DFT results

At the HSE06 on r2SCAN geometries level, a Ga atom (bonded to 4 O; 3.94 Å from the defect) at an O vacancy holding two H (charge +2; as one H on metal and a hydroxyl; the missing O was bonded to 2 Ga and 1 Zn; nearest metals Ga at 1.7 Å, Zn at 2.0 Å, Ga at 2.9 Å, Zn at 3.0 Å and Ga at 3.3 Å) in amorphous gallium-zinc oxide (1:5 Ga:Zn) (remark: such values missed their lab check; a learned potential made the glass) shows a C_Q(⁷¹Ga) of -12.6 MHz. According to HSE06-D3(BJ)//r2SCAN+rVV10, the reaction Sn* + 4 F* + 2 Hacnac(g) → Sn vacancy + SnF2(acnac)2(g) + 2 HF(g) (acnac = 4-iminopent-2-en-2-olate) at a top Sn atom (originally bonded to 5 O and 1 F) on fluorinated rutile SnO₂(110) surface with F coverage of 9.3 nm⁻² (cell area 1.29 nm²) (remark: r2SCAN+rVV10 missed its lab check on which materials etch; sensitive to the slab's thickness) has a ΔE_overall per atom removed of 4.68 eV. According to optB86b-vdW on r2SCAN geometries, Fe substituting for Al (FeAl) in AlRh [Pm-3m, cubic] (chemical potentials bounded by the elemental phases or spontaneous vacancy formation, competing compounds not considered) (remark: not checked against measurements) has a solution energy of Fe under Rh-rich conditions, relative to bulk Fe of -0.11 eV and a solution energy of Fe under Al-rich conditions, relative to bulk Fe of 1.62 eV. At the HSE06 ΔSCF on r2SCAN+rVV10 geometries level, an N atom (in C9H24HfN3; bonded to 2 C and Hf; one of 3 alike) of the adsorbed product of the step Si-H* + Hf(NEtMe)4 → Si-Hf(NEtMe)3* + HNEtMe on Si(100)-(2×1), with one H on each dimer atom (coverage 0.85 per nm²) (remark: not checked against measurements; the product may have lower forms) shows a ΔBE(N 1s) relative to N bonded to 2 C and 1 Hf in Hf(NEtMe)4(g) of -0.03 eV. At the HSE06 on r2SCAN+rVV10 geometries level, In-doped polar orthorhombic HfO₂ (Pca2₁) with In on 6.25% of cation sites and charge-compensating vacancies on 1.56% of O sites (Hf₃₀In₂O₆₃ SQS (one configuration), (001) film strained biaxially by 0%, collective polarization reversal, anions crossing the cation planes, Pbcm-mediated) shows a calculated VBM–CBM gap (at the transition state) of 5.00 eV. According to RPBE//rev-vdW-DF2, the reaction Ir(Me-amd)(CO)2* → Ir(Me-amd)(CO)* + CO* on Ir(111) precovered with 5.6 CO per nm² (1.61 nm² cell, Me-amd: N,N'-dimethylacetamidinate) (remark: the barrier may be too high, as the path starts above the reactants' lowest state; the reactant is unbound in this method, so this means little; the top lies below the separated reactants or products) has an ETS − EIS, with the adsorbed reactant as initial state of -0.15 eV. At the HSE level, Ti on Si's site next to interstitial F in 4H-SiC [P63mc] (4H polytype, charge 0, spin 1/2, on the quasi-cubic site of Si, about Cs symmetry, nucleus: C with 4 Si at 1.86 to 1.89 Å, 3.86 Å from the atom with the most spin, mean of 2 alike) (remark: this charge is never the stable one) shows a ¹³C hyperfine A-tensor eigenvalue closest to zero of 12.6 MHz, an A(¹³C) principal value (second largest in magnitude) of 12.8 MHz, an A(¹³C) principal value (largest in magnitude) of 15.1 MHz and a core-polarization contribution to the ¹³C isotropic hyperfine coupling constant of -0.37 MHz. At the r²SCAN level, interstitial H near the interface of nitrided SiO₂ on 4H-SiC(11-20) (0.2 Å into the 4H-SiC from interface 1, bonded to 1 N at charge +1, bonded to 1 Si at charge -1, Fermi level at the VBM of 4H-SiC, against H2 molecules) (remark: one site in one model; not checked against measurements) shows a formation energy, charge state +1 of -0.99 eV, a formation energy, charge state 0 of 2.52 eV and a formation energy, charge state -1 of 3.36 eV. According to GGA-PBEsol, the band of the bend of OH bonded to Ga (the higher in wavenumber of 2 such; one mode per cell) at the reacting site before the step O-ZrCl3* + H2O → O-ZrCl2(OH)* + HCl (earlier: ZrCl4 binds at O-H and loses Cl as HCl) on amorphous InGaZnO₄ with 6.9 OH/nm² (simulation cell of 1.2 nm²) (remark: such values missed their lab check in r2SCAN+rVV10; one small patch, and a learned potential made the glass; other bonds also changed, which the equation doesn't show) has a harmonic vibrational wavenumber ν̃ of 1041 cm-1. According to r2SCAN+rVV10, the band of the bend of OH bonded to two Hf (the higher in wavenumber of 2 such; 3 modes per cell) at the reacting site before the step O-H* + TaCl5 → O-TaCl4* + HCl on hydroxylated (-111) face of monoclinic-phase HfO₂ with singly coordinated OH at 2.3 nm⁻² and bridging OH at 2.3 nm⁻² (simulation cell of 1.3 nm²) (remark: such values missed their lab check in r2SCAN+rVV10) has an intensity-weighted band center in the harmonic approximation of 1082 cm-1 and a harmonic frequency ω of the deuterated analog (D for H) of 784 cm-1. According to transition-state theory on PBEsol with r2SCAN+rVV10's prefactor, a single Mn atom adsorbed on Ag(111) at a biaxial strain of −1.5% (remark: not checked against measurements; only a scale, as the barrier is under 3 kT) has a per-path rate constant for hopping in the lowest-barrier direction at 25 °C of 2.2e+11 s⁻¹, a per-path rate constant for hopping in the lowest-barrier direction at 100 °C of 3.3e+11 s⁻¹, a per-path rate constant for hopping in the lowest-barrier direction at 250 °C of 5.1e+11 s⁻¹ and a per-path rate constant for hopping in the lowest-barrier direction at 400 °C of 6.6e+11 s⁻¹. According to DD-r2SCAN, Mo substituting for Zn (MoZn) in wurtzite ZnO [P6₃mc, hexagonal] (M_tot = 1 μ_B at q = +3, M_tot = 2 μ_B at q = +2) (remark: such values missed their lab check) has a photoluminescence linewidth at 0 K for recombination of a conduction-band electron with the defect in charge state +3 of 0.49 eV. According to HSE06 on r2SCAN+rVV10 geometries, Mg-doped polar orthorhombic ZrO₂ (Pca2₁) with Mg on 6.25% of cation sites and charge-compensating vacancies on 3.12% of O sites ((111) film, biaxial strain ε = 0%, one Zr₃₀Mg₂O₆₂ quasirandom cell, lowest-lying unconstrained +P to −P path found, 32 f.u.) (remark: not checked against measurements) has a barrier height for polarization switching of 12.5 meV per formula unit. According to r2SCAN with semicore states, an O atom (bonded to 3 In and 1 Zn at 2.02 to 2.19 Å) in amorphous indium-zinc oxide (2:1 In:Zn) (defect-free quenched configuration #6) (remark: such values missed their lab check; a learned potential made the glass; the sign means little, as η is near 1) has a ¹⁷O C_Q of -1.68 MHz. According to HSE, Ga_Si close to the interface of the a-SiO₂/a-InGaZnO₄ heterostructure, model no. 2 (2.8 Å into the amorphous SiO2 from interface 1, at a site bonded to 4 O, Fermi level at the VBM of amorphous InGaZnO4, against α-Ga and Si) (remark: one site in one model; a hybrid's energy for a metal is a doubtful reference; not checked against measurements) has a formation energy, charge state +1 of 5.23 eV, a formation energy, charge state 0 of 6.02 eV and a formation energy, charge state -1 of 6.67 eV. At the LAK on r2SCAN geometries level, an O atom (bonded to 1 In and 3 Zn; 3.26 Å from the defect) at an O vacancy with one H 3.1 Å away (charge -1; as H on metal; the missing O was bonded to 1 In, 1 Ga and 2 Zn; the metals nearest to the vacant site are In at 1.7 Å, In at 2.1 Å, Zn at 2.2 Å, Ga at 2.7 Å and Zn at 3.2 Å) in amorphous indium gallium zinc oxide with an atomic ratio of In:Ga:Zn = 1:1:2 (remark: such values missed their lab check; a learned potential made the glass; metals trap two of the electrons, and in HSE06 such forms are almost never as stable as charge +1; includes a lasting rearrangement of the glass) shows a ¹⁷O C_Q of -0.90 MHz. According to optB88-vdW//rev-vdW-DF2, the reaction Ru(dmbd)(CO)3* → Ru(dmbd)(CO)2* + CO* on Al-terminated RuAl(100) precovered with 1.9 CH3CH(CH2)CH3 per nm² (1.61 nm² cell, dmbd: 2,3-dimethylbutadiene) (remark: the same calculation in rev-vdW-DF2 missed its lab check on clean surfaces' barriers; the saddle has no imaginary mode on a rigid slab; any barrier to entering the layer is left out) has a transition-state energy relative to the gas-phase reactant of -1.11 eV. At the r2SCAN ΔSCF level, an In atom (with a share of the trapped electrons; neighbours O at 2.09, 2.20, 2.31 and 2.32 Å; nearest metal In at 2.89 Å; 2.71 Å from the defect) at interstitial H (charge -1; as a hydroxyl; nearest metals Ga at 2.5 Å, In at 2.7 Å, In at 2.9 Å, In at 2.9 Å and In at 2.9 Å) in amorphous In-Ga-Zn oxide (In:Ga:Zn = 10:1:1) (remark: not checked against measurements; a learned potential made the glass; metals trap two of the electrons, and in HSE06 such forms are almost never as stable as charge +1; without the cell's charged background, about 0.2 eV higher per unit of positive charge) shows an In 3d XPS binding energy shift vs. the mean over In atoms in the defect-free film of -0.31 eV. According to GGA-PBEsol, randomly placed P atoms on Al sites in NiAl [Pm-3m] (2.8 per 100 lattice sites, or 6% of the Al sites) has a calculated density of 6.12 g/cm³ and a volume dilatation referred to a perfect lattice of as many sites (uncertain by no less than 0.5 percentage points) of -0.1 %. According to HSE06 on r2SCAN geometries, an O atom (bonded to 2 In and 2 Zn; 3.81 Å from the defect) at an O vacancy (charge +2; the missing O was bonded to 2 In and 2 Zn; nearest metals Zn at 1.8 Å, Zn at 2.0 Å, In at 2.4 Å, In at 2.4 Å and Ga at 3.1 Å) in amorphous indium gallium zinc oxide with an atomic ratio of In:Ga:Zn = 5:1:3 (remark: such values missed their lab check; a learned potential made the glass; includes a lasting rearrangement of the glass; the sign means little, as η is near 1) has a ¹⁷O C_Q of -2.46 MHz. At the r2SCAN+rVV10 level, MeOH adsorbed on α-quartz SiO2(10-10) with 7.6 vicinal silanols per nm² (molecular adsorption, coverage 0.76 nm⁻²) (remark: this method missed its lab check) shows an Ead (negative values indicate attraction to the surface) of -0.75 eV. At the HSE level, Li substituting for Al (LiAl) in w-AlN (charge +1, spin 3/2, about C3v symmetry, nucleus: N with 4 Al at 1.88 to 1.90 Å, 2.93 Å from the atom with the most spin, mean of 6 alike) shows a ¹⁴N HFC principal value Aii (lowest in magnitude) of -0.05 MHz, a nitrogen-14 hyperfine interaction tensor eigenvalue with the middle absolute value of -0.06 MHz, a largest-magnitude principal component of the nitrogen-14 hyperfine interaction of 2.48 MHz and a core-polarization correction to the ¹⁴N Fermi-contact hyperfine coupling of -0.78 MHz. According to PBEsol on HSE06 geometries, C on N's site next to C on N's site in Si2N2O [Cmc21] (charge -1, spin 1/2, about C1 symmetry, nucleus: N with 3 Si at 1.71 to 1.75 Å, 5.53 Å from the atom with the most spin) has an isotropic ¹⁴N hfcc of 6.12 MHz, a dipolar hyperfine coupling T of ¹⁴N (A∥ = A_iso + 2T) of 0.90 MHz, an e²Qq/h (¹⁴N) of -2.09 MHz and a Voronoi spin population of the atom of 0.018 electrons. According to rev-vdW-DF2, an ordered monolayer of the phosphonic acid C12H24F3O3P (R-PO(OH)2 → RPO3H* + ½ H2, R = 12,12,12-trifluorododecyl) on pristine Pt(111) (1-molecule cell, 3.75 molecules/nm²) (remark: not checked against measurements) has an energy change per molecule on reaction of the gas with the uncoated surface (negative if energy is released) of -1.79 eV, a monolayer formation energy per unit area from the uncoated surface and the gas (negative if favourable) of -6.7 eV/nm² and a work function of the unfunctionalized surface of 5.99 eV.